Q: What does transition-state theory on r2SCAN+rVV10 give for the reaction HfCp(NMe2)3 → C11H22HfN3* + H* (by C-H scission; HfCp(NMe2)3 = (cyclopentadienyl)tris(dimethylamido)hafnium) at a full inhibitor layer of thiophene (bound by thiophene → C4H3S* + ½ H2; 4.7 per nm²), less one molecule per cell, on clean copper (111) surface (1.48 nm² cell, gas at 10 Pa) (remark: not checked against measurements; with estimated vibrations)?
A: The activation energy of the reaction from the adsorbed state, from the local Arrhenius slope at 250 °C is 0.87 eV, the log10 of the first-order pre-exponential factor for reaction of the adsorbed species in s⁻¹ at 250 °C is 12.7, the lg(k/s⁻¹) for the reaction starting from the adsorbed state, 250 °C is 4.3 and the log10 of the probability of reaction per gas-surface collision at 250 °C is -7.7.

Task: estimate the transition-state theory on r2SCAN+rVV10 result for the reaction Ru(acac)2(CO)2 → C12H13O6Ru* + H* (by C-H scission; Ru(acac)2(CO)2 = bis(acetylacetonato)dicarbonylruthenium) on clean cobalt (0001) surface (1.47 nm² cell, gas at 10 Pa) (remark: this method missed its lab check on sticking probabilities; a higher saddle may lie on the way; an unconfirmed saddle; crowded by its periodic images; from a constrained structure, not a true saddle; the adsorbed molecule has a nearly broken bond).
Answer: activation energy of the reaction from the adsorbed state, from the local Arrhenius slope at 250 °C 0.21 eV, log10 of the first-order pre-exponential factor for reaction of the adsorbed species in s⁻¹ at 250 °C 13.0 and lg(k/s⁻¹) for the reaction starting from the adsorbed state, 250 °C 11.0

Q: What does transition-state theory on HSE06-D3(BJ)//r2SCAN+rVV10 give for the reaction Si-H* + Hf(NEtMe)4 → Si-NEtMe* + HfH(NEtMe)3 (Hf(NEtMe)4 = tetrakis(ethylmethylamido)hafnium) on (101)-oriented α-cristobalite SiO$_{2}$ with surface Si–H species at an areal density of 4.9 nm⁻² (1.63 nm² cell, gas at 10 Pa) (remark: r2SCAN+rVV10 missed its lab check on sticking probabilities; an unconfirmed saddle; with estimated vibrations)?
A: The activation energy of the reaction from the adsorbed state, from the local Arrhenius slope at 250 °C is 0.51 eV, the lg(k/s⁻¹) for the reaction starting from the adsorbed state, 250 °C is 3.8, the log10 of the reverse rate constant in s⁻¹ at 250 °C is 11.3 and the log10 of the probability of reaction per gas-surface collision at 250 °C is -7.8.

Q: What does transition-state theory on optB88-vdW//r2SCAN+rVV10 give for the reaction Mo(cht)(CO)3 → Mo(cht)(CO)2* + CO* (and then CO leaves to the gas; Mo(cht)(CO)3 = tricarbonyl(cycloheptatriene)molybdenum) at a full inhibitor layer of ethanol (bound by EtOH → C2H5O* + ½ H2; 6.7 per nm²) on clean (100) surface of TiN (1.78 nm² cell, gas at 10 Pa) (remark: not checked against measurements; a higher saddle may lie on the way; from a constrained structure, not a true saddle; its electronic state is in doubt; with estimated vibrations)?
A: The activation energy of the reaction from the adsorbed state, from the local Arrhenius slope at 250 °C is 2.29 eV and the lg(k/s⁻¹) for the reaction starting from the adsorbed state, 250 °C is -11.2.